Computed values

At the HSE06-D3(BJ)//r2SCAN+rVV10 with a CCSD(T) cluster correction level, the reaction (O)2Si(SiCl3)Cl* + H2O → (O)2Si(SiCl3)(OH)* + HCl (co-reactant's ligand exchange; following O-H* + Si2Cl6 → O-Si(SiCl3)Cl2* + HCl and then O-H* + O-Si(SiCl3)Cl2* → (O)2Si(SiCl3)Cl* + HCl; the grafted Si is bonded to two O of the surface; SiCl3 = trichlorosilyl) on a-SiO₂ (4.1 OH/nm²) (1.45 nm² cell) (remark: not checked against measurements; one patch of a glass that a learned potential made) shows an adsorption energy E_ads of the reactant (negative = exothermic) of -0.50 eV, a reaction energy after byproduct desorption, relative to the separated reactants of -0.10 eV, an E(adsorbed products before desorption) − E(separated reactants) of -0.47 eV and an E_des of the gas-phase product of 0.37 eV.

According to rev-vdW-DF2 on r2SCAN+rVV10 geometries, the reaction Si-C + HBr → Si-Br + H-C of one molecule with one Si-C bond in amorphous Si₄₀O₄₀N₁₈C₁₀H₁₄ cell representing SiOCN with 11 at.% H (at one 1.98 Å bond picked for a low transition state and for a low product, with the attacked Si bonded to 2 O, 1 N and 1 C, and the leaving C to 2 H and 2 Si at angles of 97°, 109° and 140° to the bond) (remark: not checked against measurements; the glass is a bond-switching model) has an E(pre-reaction complex) − E(empty glass) − E(free molecule) of -0.61 eV.

According to DD-PBE0 on HSE06 geometries, a titanium–aluminum defect pair (TiMg–AlMg) in periclase (magnesium oxide) (charge 0, spin 3/2, about C2v symmetry, nucleus: O with 5 Mg at 2.00 to 2.10 Å and 1 Ti at 2.23 Å, 2.23 Å from the atom with the most spin, mean of 2 alike, the lower in isotropic coupling's size of 2 such) has an isotropic ¹⁷O HFCC of -0.46 MHz, an anisotropic ¹⁷O hyperfine coupling constant b (A∥ = a + 2b) of 1.20 MHz, a ¹⁷O quadrupolar coupling constant C_Q of -0.16 MHz and a spin density integrated over the atom's Voronoi cell of 0.070 electrons.

According to r2SCAN+rVV10//rev-vdW-DF2, CH₃OH* dissociation into CH₃* and OH* on Ru(0001) with 2.9 preadsorbed CH₂CHCH₂ per nm² (1.02 nm² cell) (remark: the same calculation in rev-vdW-DF2 missed its lab check on clean surfaces' barriers; the program warned about an electronic state; a lower path, on which other bonds change too, may exist) has a forward barrier E_a,fwd, referenced to the adsorbed reactant of 1.55 eV, a reverse reaction barrier with respect to separately adsorbed products of 2.76 eV and a transition-state level on the energy profile, with the gas-phase reactant as zero of 0.91 eV.

At the HSE06-D3(BJ)//r2SCAN+rVV10 level, a neutral Ge atom on Al's site in clean AlSb (110) (1.61 nm² cell) (remark: r2SCAN+rVV10 missed its lab check) shows an E(top layer) − E(layer 6) of -0.75 eV, an E(layer 2) − E(layer 6) of -0.13 eV, an energy change on moving the atom from the sixth layer to the third layer of -0.19 eV and an E_seg(6→4), negative = favourable of -0.01 eV.

According to PBEsol on r2SCAN geometries, cadmium at the tungsten position (CdW) in hexagonal tungsten carbide [P6̄m2] (rich limits set by the pure elements or spontaneous vacancies, ignoring other compounds) (remark: not checked against measurements) has a heat of solution of bulk cadmium at the W-rich limit of 6.11 eV and a heat of solution of bulk cadmium at the C-rich limit of 5.62 eV.

At the rev-vdW-DF2 level, an ordered monolayer of the aminosilane C10H17NSi (O-H* + R-SiMe2(NMe2) → O-SiMe2R* + HNMe2, R = phenyl) on hydroxylated rutile SnO2(110), with 4.7 terminal OH and 4.7 bridging OH per nm² (2.33 molecules per nm², 1 per cell) (remark: not checked against measurements; sensitive to the slab's thickness) shows an average reaction energy per adsorbate (uncoated surface and gas as reference, negative = favourable) of -0.88 eV and a ΔE_rxn per unit area (vs uncoated surface + gas, negative if exothermic) of -2.0 eV/nm².

At the optB88-vdW on rev-vdW-DF2 geometries level, an ordered monolayer of the carboxylic acid C11H5F17O2 (R-COOH → RCOO* + ½ H2, R = 1H,1H,2H,2H-perfluorodecyl) on bare Re(0001) (3.05 molecules per nm², 1 per cell) (remark: not checked against measurements) shows an average reaction energy per adsorbate (uncoated surface and gas as reference, negative = favourable) of -2.59 eV.

At the PBEsol on r2SCAN geometries level, antimony diffusion by exchange with a vacancy in trigonal Al₃Ni₂ [P3̄m1] (on Al's site, paired with a vacancy of Al) (remark: not checked against measurements; an upper bound; activation energies built on it missed their lab check) shows a barrier to migration parallel to the (001) plane of 1.35 eV, an upper-bound activation energy for migration in three dimensions of 1.92 eV and a maximum saddle-point energy of the dopant-moving jumps, with the lowest dopant–vacancy pair as zero of 1.14 eV.

At the rev-vdW-DF2 level, the band of the bend of OH bonded to two Hf (mixed with the antisymmetric Hf-O stretch of O bonded to three Hf; the 4th highest in wavenumber of 4 such; one mode per cell) at the reacting site after the step O-H* + O-HfCl3* → (O)2HfCl2* + HCl (earlier: HfCl4 binds at O-H and loses Cl as HCl; one surface proton had also moved) on hydroxylated monoclinic HfO₂(001) slab carrying 7.6 bridging OH groups per square nanometer (1.1 nm² cell) (remark: such values missed their lab check in r2SCAN+rVV10; the product may have lower forms) shows a band position (harmonic approximation) of 670 cm^-1.

According to PBEsol ΔSCF on r2SCAN+rVV10 geometries, a Ti atom (bonded to 4 N, and to 2 Si of the surface) of intact adsorbed Ti(NMe2)4 on clean (001) face of TiSi₂ in the C54 structure (coverage 0.64 per nm²) (remark: not checked against measurements; the thin slab distorts; the surface is metastable, as it has a lower form; partly dissociated, with a bond stretched by over 18%; less sure for a transition metal in a compound) has a core-level Ti 2p3/2 binding-energy shift (relative to Ti bonded to 4 N in gaseous Ti(NMe2)4, after adding the adsorbate-free surface's work function) of -1.53 eV.

According to PW6B95-D3(BJ)//ωB97X-D3(BJ), the gas-phase reaction Mo(cyclo[CH2CHCHCHCHCHCH])(CO)2 + Si(OH)(OSiH3)3 → MoH(OSi(OSiH3)3)(cyclo[CH2CHCHCHCHCHCH])(CO)2 (second reactant: a molecular model of a lone silanol; surface modeled: silica) (remark: not checked against measurements; the path may end in a higher isomer of the product) has a ΔH_r(T = 298 K) of -83.0 kJ/mol.

At the HSE06 at r2SCAN's lattice level, a hydrogen–beryllium defect pair (Hᵢ–Be_B) in cubic boron nitride [F4̄3m] (charge 0, Cs symmetry) shows a bond length r(H–N) in the defect centre of 1.016 Å, a H···N distance from the defect H atom to the nearest acceptor it points toward of 1.716 Å and a bond length r(Be–H) in the defect centre of 1.404 Å.

At the RPBE//rev-vdW-DF2 level, an adlayer of dmap on Al/Cu-terminated θ-CuAl2(101) (1.41 nm² cell, dmap: 1-dimethylamino-2-propoxide) (remark: not checked against measurements) shows an average formation energy per adsorbate at a coverage of 0.7 nm⁻², relative to gas-phase CH₄, H₂O, NH₃ and H₂ of 4.88 eV, an average formation energy per adsorbate at a coverage of 1.4 nm⁻², relative to gas-phase CH₄, H₂O, NH₃ and H₂ of 5.28 eV, an average formation energy per adsorbate at a coverage of 2.1 nm⁻², relative to gas-phase CH₄, H₂O, NH₃ and H₂ of 5.33 eV and an average formation energy per adsorbate at a coverage of 4.3 nm⁻², relative to gas-phase CH₄, H₂O, NH₃ and H₂ of 5.84 eV.

At the rev-vdW-DF2 level, substitutional Nb on the Pd site in a freestanding pentagonal PdSe₂ monolayer shows a most stable charge state for E_F at midgap of 0.00 e.

At the transition-state theory with Eckart tunneling on ωB97M-V//ωB97X-D3(BJ) level, the protonolysis reaction WO(OH)₃Cl(g) + H₂O(g) → WO(OH)₄(g) + HCl(g) (remark: this method missed its lab check on rates) shows a log10 k at 100 °C (high-pressure limit, k in cm³ molecule⁻¹ s⁻¹) of -14.9, a log10 k at 200 °C (high-pressure limit, k in cm³ molecule⁻¹ s⁻¹) of -14.7, a log10 k at 300 °C (high-pressure limit, k in cm³ molecule⁻¹ s⁻¹) of -14.5 and a log10 k at 400 °C (high-pressure limit, k in cm³ molecule⁻¹ s⁻¹) of -14.4.

According to optB88-vdW//rev-vdW-DF2, HCHO* → HCO* + H* on Cp-precovered Mo(110) (2.3 Cp/nm²) (1.75 nm² cell) (remark: not checked against measurements) has a reaction energy with each species adsorbed separately of -0.36 eV.

At the RPBE on rescaled r2SCAN geometries level, a freestanding 1.09-nm-thick (112)-oriented thin film of tetragonal niobium phosphide [I4₁md] (10 atomic layers, unlike faces with the top one Nb-terminated, with 3.4 O atoms/nm² adsorbed in an ordered layer on the top face, 300 K, current along [11-1]) (remark: not checked against measurements) shows a ballistic electrical conductance per unit width with a rigid -0.2 eV shift of the Fermi level of 1.71 G₀/nm, a ballistic electrical conductance per unit width with a rigid -0.1 eV shift of the Fermi level of 2.20 G₀/nm, a ballistic electrical conductance per unit width with a rigid +0.1 eV shift of the Fermi level of 2.08 G₀/nm and a ballistic electrical conductance per unit width with a rigid +0.2 eV shift of the Fermi level of 2.76 G₀/nm.

At the r2SCAN ΔSCF on r2SCAN+rVV10 geometries level, a C atom (in C4H13N2Si; bonded to 3 H and N; one of 4 alike) of the adsorbed product of the step N-H* + SiH(NMe2)3 → N-SiH(NMe2)2* + HNMe2 on AlN(10-10), with one NH2 on each top Al and one H on each top N (coverage 1.08 per nm²) (remark: not checked against measurements; the product may have lower forms) shows a shift in carbon 1s binding energy from that of carbon bonded to 3 H and N in tris(dimethylamino)silane vapour of -0.98 eV, an initial-state contribution to the C 1s core-level shift relative to C bonded to 3 H and N in gas-phase SiH(NMe2)3 of -0.14 eV and a final-state component of the C 1s XPS shift relative to C with 3 H and N neighbors in gaseous tris(dimethylamino)silane of -0.84 eV.

At the TASK on r2SCAN geometries level, AlN (P63mc) with Sn on 2.78% of the Al sites (1.3×10²¹ cm⁻³) (periodic array of neutral dopants, at the undoped r2SCAN lattice, no spin-orbit coupling) (remark: not checked against measurements) shows a dopant-induced VB edge shift (host-core reference) of -0.006 eV, a Bloch spectral weight of the VB edge of 91 %, a Sn contribution to the valence band maximum of 1.2 % and a valence band edge spin splitting (minority minus majority) of 0.051 eV.

According to r2SCAN ΔSCF on r2SCAN+rVV10 geometries, an O atom (in CH3AlClO3; bonded to 2 O; accepting an H bond from O) of the adsorbed product of the step O-AlMeCl* + O3 → O-AlCl(OOOMe)* (earlier: AlMe2Cl monomer binds at O-H and loses Me as CH4) on hydroxylated α-Al2O3(0001), with 15.3 bridging OH per nm² (coverage 0.73 per nm²) (remark: not checked against measurements; the product may have lower forms) has an initial-state part of the O 1s shift (relative to O bonded to 2 O in gaseous O3) of -6.07 eV.

According to ωB97M-V/C-PCM//B3LYP-D4, the aqueous cleavage of the Si-Si bond of SiH(NH2)2-SiH3 (a cluster model of silicon-rich nitride) by water (3 further explicit waters, in pure water, associative path) (remark: this method missed its lab check) has an Int3 adduct free energy vs. free reactants (25 °C) of -14.9 kJ/mol, a Gibbs energy of the fourth transition state relative to the separated reactants (Si-Si breaks, 25 °C) of 12.8 kJ/mol, a free energy of the fourth intermediate referenced to the isolated reactants, bond broken with a new group on the centre, T = 25 °C of -25.2 kJ/mol, a free energy of the fifth transition state (hydrogen transfer) with respect to the isolated reactants at 25 °C of -16.5 kJ/mol and a Gibbs free energy change from the separated reactants to the product complex at 25 °C of -109.4 kJ/mol.

At the RPBE//rev-vdW-DF2 level, the reaction Al(CH3)2Cl* → Al(CH3)2* + Cl* on Al-terminated RuAl(100) precovered with 1.9 tmm per nm² (1.07 nm² cell, tmm: trimethylenemethane) (remark: the barrier may be too high, as the path starts above the reactants' lowest state; the program warned about an electronic state) shows a forward barrier E_a,fwd, referenced to the adsorbed reactant of 0.83 eV, a transition-state level on the energy profile, with the gas-phase reactant as zero of 0.32 eV and a difference in gas-referenced transition-state energy between the covered and clean surfaces (covered − clean) of 0.73 eV.

At the DFT-r2SCAN level, copper at the silicon position (CuSi) in 3C-silicon carbide (net spin 2 μB at charge -1 and 1 μB at charge -2) (remark: the spin is unsure; such values missed their lab check) shows a structural relaxation energy of the q = -1 state from the atomic positions of the q = -2 state of 0.24 eV, a Huang-Rhys parameter for charge state -1, from the relaxed geometry of charge state -2 of 4.0, an effective phonon energy ħΩ in charge state -1, along the -1/-2 configuration coordinate of 48 meV, a structural relaxation energy of the q = -2 state from the atomic positions of the q = -1 state of 0.24 eV, a Huang-Rhys parameter for charge state -2, from the relaxed geometry of charge state -1 of 3.9 and an effective phonon energy ħΩ in charge state -2, along the -1/-2 configuration coordinate of 49 meV.

At the PBEsol on r2SCAN+rVV10 geometries level, N in place of O at the 180° domain wall on (010) in polar orthorhombic (Pca21) Hf0.5Zr0.5O2 (with the tetragonal pattern kept and the polar layers in register, cations ordered in planes that alternate along c, at -1% biaxial strain across the polar axis, charge -1, defect at (0.25, 0.75, 0.25) of the non-polar parent's cell, 3-fold O site, one defect per 53 Å² of wall, wall moving with oxygen staying in its cation tetrahedron) (remark: not checked against measurements; the wall slides freely from some places; uncorrected for its images' field, which can attract the wall) shows an overall activation energy for the domain wall to cross the defect, easier direction of 0.463 eV and an E_a for domain-wall motion past the defect (overall, hard direction) of 0.495 eV.

At the PBEsol ΔSCF on r2SCAN+rVV10 geometries level, a C atom (bonded to H, O and 2 C) of intact adsorbed AlMe2(OiPr) on bare GaAs(110) (coverage 0.74 per nm²) (remark: its lab check passed, but had no case like this) shows a BE(C 1s) relative to E_vac of the surface prior to adsorption (single-line experimental calibration) of 291.24 eV.

According to rev-vdW-DF2, the band of the S-H stretch of hydrogen-bonded SH2 bonded to Zn (one mode per cell) at the reacting site after the step S-H* + HfCl4 → S-HfCl3* + HCl on zinc-blende ZnS(110), with one H2S for each top Zn, a third of them split into SH and H (1.2 nm² cell) (remark: the product may have lower forms) has an average interatomic distance in the bonds that stretch of 1.396 Å.

According to DFT-HSE06, V_Si near the SiO₂/Si(111) interface (4.0 Å into the Si from interface 1, at a site bonded to 4 Si) (remark: one site in one model) has a spin-only total magnetic moment of the supercell, charge state 0 of 0.00 μB and a minimum silicon–silicon separation across the vacancy in the 0 charge state of 2.77 Å.

At the PBE0-D3(BJ) on r2SCAN+rVV10 geometries level, one Ar atom in Y₂O₃ (amorphous) (at one cell's bottleneck, in a ring of 5 Y and 5 O atoms, centred 1.61 Å from the nearest atom of the undisturbed glass, closest contact Ar to O 2.66 Å) (remark: not checked against measurements; a learned potential made the glass; bonds of the glass change; one of the path's saddles is unconfirmed, so the barrier may be too low; a lower path may be missing) shows a permeation barrier (highest point on the lowest-barrier path through the glass, relative to the free gas) of 3.57 eV and a diffusion barrier (highest point on the lowest-barrier path through the glass, relative to the lowest-energy site) of 2.33 eV.

At the DD-RSH-CAM level, gadolinium at the niobium position (GdNb) in B-niobium(V) oxide [C2/c] shows a distance of the Gd atom from the lattice site, charge 0 of 0.07 Å.

At the DD-RSH-CAM level, boron at the strontium position (BSr) in Aurivillius-phase strontium bismuth tantalate [Cmc2₁] shows a distance between B and its nearest neighbor O in the +1 charge state of 1.35 Å and a distance of the B atom from the lattice site, charge +1 of 1.64 Å.

At the DFT-r2SCAN level, tetragonal titanium dioxide [I4₁/amd] (anatase structure, in tension along [100], other stresses relaxed) (remark: this method missed its lab check; in r2SCAN an instability sets in before the peak) shows an ideal tensile strength (first maximum of the true stress) of 25.4 GPa and an ideal strength to Young's modulus ratio of 0.104.